DFT results

With r²SCAN, we obtain for trigonal Sr3AlTi2O9 (P-3m1) a mean interband ε″ (800–2500 nm) of 0.66.

Calculations on tetragonal YCo4Sn4Ge2 (I-42m) with r²SCAN yield an Y 4d PDOS per atom integrated over occupied states of 2.2, an occupied Y 4d band center relative to the Fermi level of -3.23 eV, a Co 3d PDOS per atom integrated over occupied states of 8.1, an occupied Co 3d band center relative to the Fermi level of -1.96 eV, a Sn 5s PDOS per atom integrated over occupied states of 1.4 and an occupied Sn 5s band center relative to the Fermi level of -7.92 eV.

With r²SCAN, we obtain for Sc4IrCl4 (C2/c) a Fermi-level density of states g(E_F) in the presence of SOC of 0.41 per eV per atom and a cohesion energy calculated with SO coupling of 4.82 eV atom⁻¹.

Calculations on rhombohedral ordered NaHg0.5Cd0.5Br3 (R3) with r²SCAN+rVV10 shifted to the HSE06 gap yield a refractive index at 589 nm (E ⊥ c) of 2.13 and a refractive index n_c at 589 nm of 2.14.

Calculations on monoclinic C18H18Cl2N2 (P2_1/c) with r²SCAN+rVV10 yield an absolute value of eQV_zz/h at the chlorine nucleus of 67.1 MHz and a highest ν_NQR(Cl) of 33.6 MHz.

Calculations on Na3RuCl7 (Cm) with r²SCAN+rVV10 yield a total magnetic moment per atom of 0.00 μB/atom.

With r²SCAN+rVV10 shifted to the HSE06 gap, we obtain for Li2MgHgI6 (R3) a theoretical onset energy in excess of the band gap E_g of 0.12 eV, an optical absorption edge at 10 μm⁻¹ (direct transitions only) of 3.23 eV, a linear absorption coefficient (direct transitions, 589 nm) of 0.00 per μm and a maximum theoretical PV efficiency for a 0.5-micrometer-thick absorber (direct absorption only) of 6.4 %.

With r²SCAN, we obtain for orthorhombic CrNiRhIr (Pmm2) an energy width ΔE of the hyperbolic window of 0.00 eV and a mean interband ε″ (800–2500 nm) of 58.

With r²SCAN+rVV10, we obtain for CsPdH (Cmcm) an average volume of cesium atoms by Bader partitioning of 38.8 Å3, an average volume of palladium atoms by Bader partitioning of 29.2 Å3 and an average volume of hydrogen atoms by Bader partitioning of 8.3 Å3.

Calculations on orthorhombic Zr2CuGa3 (Fmmm) with r²SCAN yield a g(E_F) of 0.34 per eV per atom.

With r²SCAN, we obtain for monoclinic Sn6NbOF15 (Cc) a V_zz(Nb) of -5.79 ×10²¹ V/m², a η_Q(Nb) of 0.18, an absolute value of eQV_zz/h at the niobium nucleus of 44.8 MHz, a highest ν_NQR(Nb) of 7.44 MHz, a V_zz(O) of -2.76 ×10²¹ V/m² and a η_Q(O) of 0.84.

With HSE06, we obtain for trigonal MgPdTeO6 (P-31c) a theoretical minimum direct energy gap of 3.47 eV, a theoretical band gap including spin-orbit coupling of 3.45 eV and a theoretical min. direct gap (incl. SOC) of 3.48 eV.